DFT results

Formula; Symmetry; System; Theory; Lowest optical phonon frequency at Γ (imaginary shown as negative) [1/cm]
CsNa₂P; Fm3̄m; -; PET-OMat-S (machine-learned potential); 72.80
Ti8Ni; I4/mmm; -; MACE-MPA-0 (machine-learned potential); -80.73
Zr₈SiC₃; R3̄m; -; SevenNet-l3i5 (machine-learned potential); 108.7
Ti₆Cd₂P; P6̄2m; -; PET-OMat-S (machine-learned potential); 87.53
C₁₀H₂I₂O₂S₂; P2₁/c; 4.5 GPa; CHGNet 0.3.0+D3(BJ) (machine-learned potential); -26.14
CrRu₂; C2/m; -; PET-OMat-S (machine-learned potential); 117.2
Sc₃IrCu₂Al₃; P6̄2m; -; MACE-MPA-0 (machine-learned potential); 102.3
Au₂Ni₂SnBi; Cmcm; -; PET-OMat-S (machine-learned potential); -25.76
Ir₅Ag; P4/mmm; -; MACE-MPA-0 (machine-learned potential); 59.01
Ni₆AgCu; C2/m; -; EAM (force field); 98.46
K₂SCl₄Br₂; I4/mmm; -; PET-OMat-S (machine-learned potential); -33.69
Hf₂Ir₃Ni₃; Pmmm; -; MACE-MPA-0 (machine-learned potential); 93.11
NbCr₄Al₃; P4/mmm; -; r²SCAN; 118.1
CdMg₄Se₃Te₂; Cm; -; GGA-PBEsol; 36.16
Cl (elemental chlorine); Cmce; -; vdW-DF-cx; 12.33
Ag₂Al₂S₃Te; C2; -; GGA-PBEsol; 25.16